First-principles data

## MgZrRh2 (P4/mmm, tetragonal)
DFT (r2SCAN) results
Zr 4d orbital occupancy per atom: 2.9
centre of gravity of the occupied Zr 4d states with respect to the Fermi energy: -3.17 eV
Rh 4d orbital occupancy per atom: 8.5
centre of gravity of the occupied Rh 4d states with respect to the Fermi energy: -2.83 eV

## La3Ir7Cu2 (R-3m, rhombohedral)
DFT (r2SCAN) results
La 5d orbital occupancy per atom: 2.2
centre of gravity of the occupied La 5d states with respect to the Fermi energy: -3.09 eV
La 4f orbital occupancy per atom: 0.3
centre of gravity of the occupied La 4f states with respect to the Fermi energy: -1.99 eV
Ir 5d orbital occupancy per atom: 8.0
centre of gravity of the occupied Ir 5d states with respect to the Fermi energy: -2.78 eV

## GaRhO3 (Cmc21)
r²SCAN+rVV10 results
O 2p orbital occupancy per atom: 4.9
occupied O 2p band centre relative to the VBM: -4.63 eV

## CaAu8 (I4/mmm, tetragonal)
DFT (r2SCAN) results
Au 5d orbital occupancy per atom: 9.8
centre of gravity of the occupied Au 5d states with respect to the Fermi energy: -4.41 eV

## Mg6Ni16Ge7 (Fm-3m)
DFT (r2SCAN) results
Ni 3d orbital occupancy per atom: 9.0
centre of gravity of the occupied Ni 3d states with respect to the Fermi energy: -1.98 eV
Ge 4s orbital occupancy per atom: 1.5
centre of gravity of the occupied Ge 4s states with respect to the Fermi energy: -9.99 eV
Ge 4p orbital occupancy per atom: 3.5
centre of gravity of the occupied Ge 4p states with respect to the Fermi energy: -4.44 eV

## KLa5V2O13 (C2/m, monoclinic)
DFT (r2SCAN) results
V 3d orbital occupancy per atom: 3.0
occupied V 3d band centre relative to the VBM: -3.66 eV
O 2p orbital occupancy per atom: 4.8
occupied O 2p band centre relative to the VBM: -1.98 eV

## Y3Ga4Al4 (Immm, orthorhombic)
DFT (r2SCAN) results
Y 4d orbital occupancy per atom: 2.2
centre of gravity of the occupied Y 4d states with respect to the Fermi energy: -2.26 eV
Ga 4s orbital occupancy per atom: 1.0
centre of gravity of the occupied Ga 4s states with respect to the Fermi energy: -7.18 eV
Ga 4p orbital occupancy per atom: 2.4
centre of gravity of the occupied Ga 4p states with respect to the Fermi energy: -3.18 eV

## Li7N2Br (Cmmm, orthorhombic)
DFT (r2SCAN) results
N 2p orbital occupancy per atom: 5.0
occupied N 2p band centre relative to the VBM: -0.73 eV
Br 4p orbital occupancy per atom: 5.6
occupied Br 4p band centre relative to the VBM: -4.40 eV

## C13H10BrNO (P21)
r²SCAN+rVV10 results
N 2p orbital occupancy per atom: 3.5
occupied N 2p band centre relative to the VBM: -4.14 eV
Br 4p orbital occupancy per atom: 5.0
occupied Br 4p band centre relative to the VBM: -2.83 eV

## Ca2GdMoO6 (P21/c)
r²SCAN+U results
O 2p orbital occupancy per atom: 5.0
occupied O 2p band centre relative to the VBM: -3.68 eV

## Mg2GaAs (R-3m, rhombohedral)
DFT (r2SCAN) results
Ga 4s orbital occupancy per atom: 1.2
centre of gravity of the occupied Ga 4s states with respect to the Fermi energy: -6.14 eV
Ga 4p orbital occupancy per atom: 2.5
centre of gravity of the occupied Ga 4p states with respect to the Fermi energy: -2.57 eV
As 4s orbital occupancy per atom: 1.8
centre of gravity of the occupied As 4s states with respect to the Fermi energy: -11.62 eV

## Li3YSe3 (R-3, rhombohedral)
DFT (r2SCAN) results
Y 4d orbital occupancy per atom: 1.8
Se 4p orbital occupancy per atom: 5.1
occupied Se 4p band centre relative to the VBM: -1.58 eV

## MgGaRhO4 (P4122)
DFT (r2SCAN) results
Ga 4s orbital occupancy per atom: 0.5
occupied Ga 4s band centre relative to the VBM: -7.35 eV
Ga 4p orbital occupancy per atom: 0.7
occupied Ga 4p band centre relative to the VBM: -5.42 eV
Rh 4d orbital occupancy per atom: 7.3
occupied Rh 4d band centre relative to the VBM: -2.44 eV

## Ni12GaGe3 (P4/mmm, tetragonal)
DFT (r2SCAN) results
Ge 4s orbital occupancy per atom: 1.5
centre of gravity of the occupied Ge 4s states with respect to the Fermi energy: -9.78 eV
Ge 4p orbital occupancy per atom: 3.0
centre of gravity of the occupied Ge 4p states with respect to the Fermi energy: -4.97 eV

## Sc6Ni5Sn (Cmmm)
DFT (r2SCAN) results
Sn 5p orbital occupancy per atom: 3.4
centre of gravity of the occupied Sn 5p states with respect to the Fermi energy: -3.03 eV

## La5Mg4Ga4 (I4/m)
DFT (r2SCAN) results
La 5d orbital occupancy per atom: 2.2
centre of gravity of the occupied La 5d states with respect to the Fermi energy: -1.39 eV
La 4f orbital occupancy per atom: 0.1
centre of gravity of the occupied La 4f states with respect to the Fermi energy: -0.88 eV
Ga 4s orbital occupancy per atom: 1.3
centre of gravity of the occupied Ga 4s states with respect to the Fermi energy: -6.02 eV

## CaLa2Se3 (Immm, orthorhombic)
r²SCAN+rVV10 results
La 5d orbital occupancy per atom: 2.2
La 4f orbital occupancy per atom: 0.2
centre of gravity of the occupied La 4f states with respect to the Fermi energy: -2.67 eV
Se 4p orbital occupancy per atom: 4.7
centre of gravity of the occupied Se 4p states with respect to the Fermi energy: -4.38 eV

## La6CN3F2 (C2/m, monoclinic)
DFT (r2SCAN) results
La 5d orbital occupancy per atom: 1.7
centre of gravity of the occupied La 5d states with respect to the Fermi energy: -2.32 eV
La 4f orbital occupancy per atom: 0.2
centre of gravity of the occupied La 4f states with respect to the Fermi energy: -2.27 eV
C 2p orbital occupancy per atom: 3.1
centre of gravity of the occupied C 2p states with respect to the Fermi energy: -1.52 eV

## Tl2SeCl6 (Fm-3m, cubic)
r²SCAN+rVV10 results
Tl 6s orbital occupancy per atom: 2.0
occupied Tl 6s band centre relative to the VBM: -2.82 eV
Tl 6p orbital occupancy per atom: 0.7
Se 4p orbital occupancy per atom: 3.0
Cl 3p orbital occupancy per atom: 5.3
occupied Cl 3p band centre relative to the VBM: -1.78 eV

## Bi25TiO39 (P1, triclinic)
r²SCAN+U results
Bi 6s orbital occupancy per atom: 1.7
centre of gravity of the occupied Bi 6s states with respect to the Fermi energy: -11.13 eV
Bi 6p orbital occupancy per atom: 1.4
centre of gravity of the occupied Bi 6p states with respect to the Fermi energy: -6.19 eV
Ti 3d orbital occupancy per atom: 2.0
centre of gravity of the occupied Ti 3d states with respect to the Fermi energy: -5.45 eV

## LaMgRh (Pnma, orthorhombic)
DFT (r2SCAN) results
La 5d orbital occupancy per atom: 2.4
centre of gravity of the occupied La 5d states with respect to the Fermi energy: -2.18 eV
La 4f orbital occupancy per atom: 0.2
centre of gravity of the occupied La 4f states with respect to the Fermi energy: -1.75 eV
Rh 4d orbital occupancy per atom: 8.6
centre of gravity of the occupied Rh 4d states with respect to the Fermi energy: -2.27 eV

## Hf3V8Mo (P3m1, trigonal)
DFT (r2SCAN) results
Hf 5d orbital occupancy per atom: 3.1
centre of gravity of the occupied Hf 5d states with respect to the Fermi energy: -1.31 eV
V 3d orbital occupancy per atom: 4.0
centre of gravity of the occupied V 3d states with respect to the Fermi energy: -1.12 eV
Mo 4d orbital occupancy per atom: 5.3
centre of gravity of the occupied Mo 4d states with respect to the Fermi energy: -1.58 eV

## Y2PdAu (Amm2, orthorhombic)
DFT (r2SCAN) results
Y 4d orbital occupancy per atom: 2.0
centre of gravity of the occupied Y 4d states with respect to the Fermi energy: -2.30 eV
Pd 4d orbital occupancy per atom: 9.3
centre of gravity of the occupied Pd 4d states with respect to the Fermi energy: -3.27 eV
Au 5d orbital occupancy per atom: 9.5
centre of gravity of the occupied Au 5d states with respect to the Fermi energy: -5.40 eV

## YCo6Sn6 (P6/mmm, hexagonal)
DFT (r2SCAN) results
Y 4d orbital occupancy per atom: 2.5
centre of gravity of the occupied Y 4d states with respect to the Fermi energy: -3.18 eV
Co 3d orbital occupancy per atom: 7.9
centre of gravity of the occupied Co 3d states with respect to the Fermi energy: -2.23 eV
Sn 5s orbital occupancy per atom: 1.4
centre of gravity of the occupied Sn 5s states with respect to the Fermi energy: -8.10 eV

## C7H14NNaO9P2 (P-1, triclinic)
r²SCAN+rVV10 results
C 2p orbital occupancy per atom: 2.9
occupied C 2p band centre relative to the VBM: -4.77 eV
P 3p orbital occupancy per atom: 1.4
occupied P 3p band centre relative to the VBM: -5.01 eV
O 2p orbital occupancy per atom: 5.0
occupied O 2p band centre relative to the VBM: -2.81 eV

## CaLa4Y3Te8 (R-3m, rhombohedral)
r²SCAN+rVV10 results
Te 5p orbital occupancy per atom: 4.5
centre of gravity of the occupied Te 5p states with respect to the Fermi energy: -4.24 eV

## PS2 (C2, monoclinic)
r²SCAN+rVV10 results
P 3p orbital occupancy per atom: 2.9
S 3p orbital occupancy per atom: 4.3
occupied S 3p band centre relative to the VBM: -3.25 eV

## Cr4MnGa (C2/m, monoclinic)
DFT (r2SCAN) results
Ga 4p orbital occupancy per atom: 2.7
centre of gravity of the occupied Ga 4p states with respect to the Fermi energy: -3.69 eV

## Ba2IrPt3Ge4 (P-4m2, tetragonal)
DFT (r2SCAN) results
Ge 4s orbital occupancy per atom: 1.6
centre of gravity of the occupied Ge 4s states with respect to the Fermi energy: -8.78 eV
Ge 4p orbital occupancy per atom: 2.9
centre of gravity of the occupied Ge 4p states with respect to the Fermi energy: -3.57 eV

## C16H12I2MnN8 (C2/c, monoclinic)
r²SCAN+rVV10 results
Mn 3d orbital occupancy per atom: 5.3
occupied Mn 3d band centre relative to the VBM: -2.14 eV
C 2p orbital occupancy per atom: 2.4
occupied C 2p band centre relative to the VBM: -6.26 eV
N 2p orbital occupancy per atom: 3.3
occupied N 2p band centre relative to the VBM: -4.92 eV

## C15H15N3O5Zn (P-1)
r²SCAN+rVV10 results
C 2p orbital occupancy per atom: 2.6
occupied C 2p band centre relative to the VBM: -5.01 eV
O 2p orbital occupancy per atom: 4.8
occupied O 2p band centre relative to the VBM: -2.96 eV

## Ga5AlSn (P4/mmm, tetragonal)
DFT (r2SCAN) results
Ga 4s orbital occupancy per atom: 1.2
centre of gravity of the occupied Ga 4s states with respect to the Fermi energy: -5.45 eV
Ga 4p orbital occupancy per atom: 1.9
centre of gravity of the occupied Ga 4p states with respect to the Fermi energy: -4.34 eV
Al 3p orbital occupancy per atom: 1.8
centre of gravity of the occupied Al 3p states with respect to the Fermi energy: -5.00 eV